| Compound | Space group | System | Method | Remark | Result | measured |
|---|---|---|---|---|---|---|
| ZrGe | P6_3/mmc | - | DFT-r2SCAN | - | ρ(300 K) 25.9 micro-ohm cm | ZrGe (Pnma): resistivity 61.8 μΩ cm (298 K) |
| IrRhZn4Si2 | P-6m2 | - | mBEEF | - | density of states within about 0.2 eV of the Fermi energy 0.175 states/eV per atom | - |
| ordered Sc0.6In0.4N | C2/m | - | DFT-r2SCAN | - | electron effective mass 0.52 m_e | - |
| Hf2TiSe4Te2 | C2/m | - | rVV10 | without LO-TO splitting | highest Γ-point phonon frequency 242 cm^-1 | - |
| Mn3ZnS2Te2 | Pm | applied [001]–[010] shear of +2.4% | DFT-PBEsol | - | highest Γ-point phonon frequency of the simulation cell 337.4 cm^-1; maximum atom-resolved spin moment 4.010 μB; elastic strain energy 0.276 meV/atom; shear stress 0.163 GPa | - |
| ordered In0.5Ga0.5S | P3m1 | - | rVV10 | without LO-TO splitting | highest Γ-point phonon frequency 309 cm^-1 | - |
| Ag2CdSiTe4 | I-42m | - | PET-OMAD-S+D3(BJ) (machine-learned potential) | - | formation enthalpy 0.00 eV per atom | - |
| ordered Al0.75Ga0.25O | P1 | [001] axis strained uniaxially by -2.4% | SCAN+rVV10 | - | elastic strain energy 3.726 meV/atom; applied uniaxial stress (σ > 0 for tension) -3.242 GPa | - |
| CsRbSn2O3 | C2 | using the CsKSn2O3 cell parameters | DFT-r2SCAN | without LO-TO splitting | highest Γ-point phonon frequency 676 cm^-1 | - |
| ordered PbGe3.5Si0.5 | Cm | - | MACE-MPA-0 (machine-learned potential) | - | compression modulus 51 GPa | - |
| RuAl2 | I4/mmm | [001] axis strained uniaxially by +1.5% | N12 | without LO-TO splitting | highest Γ-point phonon frequency 438 cm^-1 | - |
| Ba3MoO6 | C2/m | - | DFT-HSE06 | - | vt (polycrystal) 1.929 km/s; elastic Debye temperature θD 253.9 K | - |